formula, case, method, remark, result
the reaction Ru(PhEt)* → Ru* + PhEt* on Ru(0001), PhEt: ethylbenzene, harmonic transition-state theory on RPBE//rev-vdW-DF2, DFT didn't follow the whole path, "log10 of the forward rate constant in s⁻¹ (200 °C) -3.4; log10 of the forward rate constant in s⁻¹ (300 °C) -0.8; log10 of the forward rate constant in s⁻¹ (400 °C) 1.1; log10 of the backward rate constant in s⁻¹ (300 °C, per site at unit coverages) 2.0"
dissociation of MoO((CH3)3CN)* into Mo((CH3)3CN)* and O* on the Mo(111) surface, -, harmonic transition-state theory on RPBE//rev-vdW-DF2, -, "log10 of the forward rate constant in s⁻¹ (200 °C) 3.1; log10 of the forward rate constant in s⁻¹ (300 °C) 4.9; log10 of the forward rate constant in s⁻¹ (400 °C) 6.1; log10 of the backward rate constant in s⁻¹ (300 °C, per site at unit coverages) 10.9"
H2O2* dissociation to 2 OH* on Ir(111), -, harmonic transition-state theory on r²SCAN+rVV10//rev-vdW-DF2, the same calculation in rev-vdW-DF2 missed its lab check on barriers, "log10 of the forward rate constant in s⁻¹ (200 °C) 11.8; log10 of the forward rate constant in s⁻¹ (300 °C) 12.0; log10 of the forward rate constant in s⁻¹ (400 °C) 12.1; log10 of the backward rate constant in s⁻¹ (300 °C, per site at unit coverages) -9.5; log10 of the reaction probability per collision from the gas (300 °C) 0.0"
reaction Rh(C2H4)2(acac)* → Rh(CH3C(O)CHC(CH2)O)(C2H4)2* + H* on Rh(211), acac: acetylacetonate, harmonic transition-state theory on RPBE//rev-vdW-DF2, -, "log10 of the forward rate constant in s⁻¹ (200 °C) 8.4; log10 of the forward rate constant in s⁻¹ (300 °C) 9.1; log10 of the forward rate constant in s⁻¹ (400 °C) 9.6; log10 of the backward rate constant in s⁻¹ (300 °C, per site at unit coverages) -0.8; log10 of the reaction probability per collision from the gas (300 °C) -10.0"
cleavage of CH3C* into CH3* and adsorbed carbon on θ-CuAl2(001) terminated by Al, -, harmonic transition-state theory on RPBE//rev-vdW-DF2, -, "log10 of the forward rate constant in s⁻¹ (200 °C) -8.2; log10 of the forward rate constant in s⁻¹ (300 °C) -4.4; log10 of the forward rate constant in s⁻¹ (400 °C) -1.7; log10 of the backward rate constant in s⁻¹ (300 °C, per site at unit coverages) -1.2"
decomposition of adsorbed W(CH3)2 to adsorbed W(CH3) and adsorbed CH3 on the W(110) surface, -, harmonic transition-state theory on rev-vdW-DF2, this method missed its lab check on barriers, "log10 of the forward rate constant in s⁻¹ (200 °C) 5.6; log10 of the forward rate constant in s⁻¹ (300 °C) 6.8; log10 of the forward rate constant in s⁻¹ (400 °C) 7.7; log10 of the backward rate constant in s⁻¹ (300 °C, per site at unit coverages) 7.7"